Computed values

bare (111)-oriented aluminum surface, Cl atom (bonded to Hf; one of 2 alike) of intact adsorbed HfCl4, surface coverage 0.91 nm⁻²
functional: r2SCAN on r2SCAN+rVV10 geometries
Bader atomic charge q(Cl) in the electronic ground state: -0.62 e
Q_Bader of Cl (final state, incl. core-hole charge): 0.02 e
extra electrons in the adsorbate's Bader volumes with the core hole relative to the ground state (overestimate of charge transfer): 0.71

bcc tantalum, migration of the Mg_Ta–V_Ta pair, path: the lowest for long-range travel
functional: r2SCAN meta-GGA
remark: a rival form or path lies close; the same calculation in PBEsol missed its lab check
activation volume for migration (positive when the barrier increases with pressure): 0.4 Å³
strain derivative of the migration barrier for biaxial strain in the (110) plane (tensile positive), minimum over orientations: -58 meV/%
highest slope of migration energy vs. tensile biaxial strain in the (110) plane among hop orientations: 53 meV/%
lowest (signed) strain coefficient of the migration energy among orientations, under uniaxial tension along [100]: -3 meV/%
maximum strain derivative of the migration barrier over orientations, uniaxial stress along [100] (tensile strain positive): 2 meV/%

wurtzite aluminum nitride, Li_Al center, N_defect = 1e20 cm^-3, charge state -2, free-carrier scattering omitted
functional: HSE06 (partly with r2SCAN force constants) + T-matrix and Boltzmann transport
remark: the same calculation in r2SCAN missed its lab check on dopants that give free carriers
avg. phonon-defect scattering rate (ΔM only, f = 2 THz): 0.060 ns⁻¹
avg. phonon-defect scattering rate (ΔM only, f = 3 THz): 0.29 ns⁻¹
avg. phonon-defect scattering rate (ΔM only, f = 4 THz): 0.88 ns⁻¹
avg. phonon-defect scattering rate (ΔM only, f = 6 THz): 4.2 ns⁻¹
avg. phonon-defect scattering rate (ΔM only, f = 8 THz): 22 ns⁻¹
avg. phonon-defect scattering rate (ΔM only, f = 12 THz): 82 ns⁻¹

HCOOH(ads) on CH3C-precovered Rh(111) with a CH3C areal density of 4.0 × 10^14 cm⁻², 1.01 nm² of surface per periodic cell
functional: rev-vdW-DF2
shortest O-Rh distance (adsorbate O, surface Rh): 2.20 angstrom
d_max(O-C) within the adsorbate: 1.31 angstrom
intramolecular C–H bond length of the adsorbed species: 1.10 angstrom
intramolecular O–H bond length of the adsorbed species: 1.04 angstrom

4H-silicon carbide (P6_3mc), P_Si–O_i complex, 4H polytype, charge 0, spin 1/2, on the hexagonal site of Si, about Cs symmetry, nucleus: C with 1 P at 1.81 Å and 3 Si at 1.90 Å, 1.81 Å from the atom with the most spin, mean of 2 alike
functional: HSE06 hybrid DFT
remark: this charge is never the stable one
¹³C Fermi contact term a: 56.7 MHz
¹³C anisotropic hyperfine parameter b (A∥ = a + 2b): 3.33 MHz
spin-up minus spin-down electron count in the atom's Voronoi cell: 0.055 electrons
s-orbital spin population in the atom's PAW sphere: 0.007 electrons
p-orbital spin population in the atom's PAW sphere: 0.014 electrons

Ge(100)(2×1)-Cl, one Cl atop each dimer atom, etch step (*Ge)2(*GeCl)GeCl + Cl2(g) → (*Ge)2GeCl2 + *GeCl2 (Cl2 breaking the Ge-Ge dimer bond), simulation cell with a 1.28 nm² cross-section parallel to the surface
functional: HSE06-D3(BJ)//r2SCAN+rVV10
remark: not checked against measurements
energy of adsorption before the reaction step (negative if bound): -0.20 eV
reaction energy from the separated reactants to the product: -1.60 eV

wurtzite-structure Al0.67Sc0.33N with 8.33% of its cation sites occupied by La, (0001) film, εxx = εyy = -3%, single SQS cell (Al28Sc16La4N48), single ferroelectric domain
functional: r2SCAN+rVV10
e33^clamped-ion: -0.73 C/m2
internal-strain term of e33: 2.45 C/m2
elastic constant C33 without internal-strain relaxation: 384 GPa

a-In-Zn-O (cation ratio In:Zn = 1:3), Zn atom (bonded to 4 O; 3.08 Å from the defect) at an O vacancy (charge 0; the missing O was bonded to 1 In and 3 Zn; nearest metals Zn at 1.4 Å, Zn at 1.8 Å, In at 2.0 Å, Zn at 2.5 Å and Zn at 3.1 Å)
functional: r2SCAN meta-GGA
remark: not checked against measurements; a learned potential made the glass; the structure isn't a minimum in HSE06; with the core hole its sign may differ
initial-state Zn 1s core-level shift (CLS) from the mean Zn binding energy in the defect-free film: 0.18 eV
initial-state Zn 1s core-level binding energy shift relative to the same atom in the defect-free structure: 0.01 eV

SnO2 (P42/mnm) with Cl on 2.08% of the O sites (1.1×10²¹ cm⁻³), periodic array of neutral dopants, at the undoped r2SCAN lattice, site symmetry mm2, no spin-orbit coupling
functional: TASK on r2SCAN geometries
remark: the same calculation in HSE06 missed its lab check; another form is close in energy, and other methods may prefer it
electron optical mass parallel to c for the rigid-band host at equal carrier concentration: 0.366 m₀
optical effective mass for E ⊥ c (pure host, rigid bands, equal electron count): 0.442 m₀

single Ta atom on freestanding monolayer 1H-MoSe2 with one Mo and its six coordinating Se atoms removed
functional: RPBE on r2SCAN+rVV10 geometries
remark: the same calculation in r2SCAN+rVV10 missed its lab check; includes a lasting relaxation of the sheet; the empty opening is metastable
maximum binding energy over all sites, relative to the free atom (positive = bound): 9.34 eV
penetration transition-state energy vs. free atom: -8.40 eV
energy of the lowest-energy site referenced to the adatom on the pristine sheet: -7.63 eV
transition-state energy of through-layer migration, adatom on the pristine layer as reference: -6.70 eV

SiH2Cl2 adsorbed on Si-terminated Mo5Si3(110)
functional: detailed balance with unit sticking on r2SCAN+rVV10//rev-vdW-DF2
remark: the same calculation in rev-vdW-DF2 missed its lab check on binding energies
desorption rate constant at 200 °C, log10(k/s⁻¹): 1.0
desorption rate constant at 300 °C, log10(k/s⁻¹): 3.7
desorption rate constant at 400 °C, log10(k/s⁻¹): 5.6

CsCl-type ScAl, J ∥ [001] on (110), single crystal, Fuchs-Sondheimer-type diffuse surfaces with p = 0
functional: r2SCAN + a Boltzmann size-effect model
remark: not checked against measurements; its bulk resistivity comes from a calculation that missed its lab check
ρ_film (5 nm, 295 K): 33.8 μΩ-cm
ρ_film (10 nm, 295 K): 24.3 μΩ-cm
ρ_film (20 nm, 295 K): 19.2 μΩ-cm

InGaZnO4 (P2/m), Hf on In's site next to Mg on Zn's site, Ga and Zn ordered in rows, charge +1, on the In site with 6 O at 2.17 to 2.23 Å, atom: O with 1 Ga at 1.88 Å, 1 Mg at 1.98 Å, 1 Zn at 2.01 Å and 1 Hf at 2.33 Å, 2.0 Å from the defect
functional: r2SCAN ΔSCF
remark: such values missed their lab check
O 1s XPS chemical shift vs. the equivalent site in the defect-free crystal: 0.35 eV
O 1s binding energy minus its site-averaged value in the defect-free lattice: 0.43 eV
initial-state contribution to the O 1s core-level shift relative to the same site in the perfect crystal: 0.22 eV
ΔEB(O 1s) due to final-state effects (vs. the same site in the pristine host): 0.13 eV

a-In-Ga-O (cation ratio In:Ga = 1:1), O atom (bonded to 4 In; 2.83 Å from the defect) at an O vacancy holding one H (charge +1; as H on metal; the missing O was bonded to 1 In and 2 Ga; nearest metals Ga at 1.8 Å, In at 2.0 Å, Ga at 2.7 Å, Ga at 3.0 Å and In at 3.2 Å)
functional: LAK on r2SCAN geometries
remark: such values missed their lab check; a learned potential made the glass
C_Q (e²qQ/h) of ¹⁷O: 1.63 MHz

AsH3/NH-terminated TiN(111), NH filling the next N layer, not dissociated, surface concentration 1.08E14 cm-2
functional: vdW-DF2
remark: not checked against measurements; an idealized termination
binding energy to the surface (negative if bound): -0.22 eV

hydroxylated monoclinic HfO2(-111), with 2.3 terminal OH and 2.3 bridging OH per nm², reaction O-H* + O-HfCl3* → (O)2HfCl2* + HCl (later ligand exchange; following O-H* + HfCl4 → O-HfCl3* + HCl; the grafted Hf is bonded to two O and one OH of the surface), 1.31 nm² cell
functional: HSE06-D3(BJ)//r2SCAN+rVV10
remark: r2SCAN+rVV10 missed its lab check on barriers
energy barrier: 1.62 eV
reverse activation energy from the adsorbed products: 0.02 eV
max(Ej − Ei) over all states i and later states j of the reaction path, including the desorbed state: 2.14 eV